rutile TiO₂/GeO₂ (110) superlattice, 1 and 3 cation planes in turn, stress-free, space group Pmmm, the ideal rutile cell's axes a ≤ b | r2SCAN+rVV10 (remark: not checked against measurements) | lattice parameter along the a axis 4.458 Å | cell parameter along the b axis 4.458 Å | c lattice parameter 2.889 Å | cell volume divided by the number of formula units 28.70 Å3
Cl-for-O substitution in amorphous In-Ga oxide with 2 In to every 1 Ga, at an O site originally bonded to Ga at 1.85 Å, Ga at 1.87 Å, In at 2.30 Å, Fermi level at the conduction band minimum, against ½Cl2 and ½O2 | HSE06 (remark: a learned potential made the glass; not checked against measurements; one site in one model; may include the glass's own relaxation) | formation energy of the defect in the +1 charge state 1.41 eV
monoclinic hafnium oxide (P2₁/c), As_O defect, charge +2, spin 1/2, on the O site with 3 Hf at a mean 2.08 Å, about C1 symmetry, nucleus: As with 1 O at 1.91 Å and 3 Hf at 2.56 to 2.83 Å, part of the defect and with the most spin | HSE06 (remark: this charge is never the stable one) | C_Q(⁷⁵As) -377 MHz | EFG asymmetry parameter η 0.81 | net spin within the atom's Voronoi cell 0.518 electrons | atomic s spin population ρ_s (PAW sphere) 0.013 electrons | spin-up minus spin-down p occupation in the atom's PAW sphere 0.295 electrons | atomic d spin population ρ_d (PAW sphere) 0.010 electrons
amorphous SiO₂ with 4.1×10¹⁴ OH/cm², reaction aniline → NHPh* + H* (by N-H scission, opening one of the surface's Si-O bonds), 1.45 nm² cell | rev-vdW-DF2//r2SCAN+rVV10 (remark: r2SCAN+rVV10 missed its lab check on barriers; one patch of a glass that a learned potential made; the slab has a lower form) | activation barrier relative to the adsorbed state 1.73 eV | transition-state energy relative to the separated reactants 0.70 eV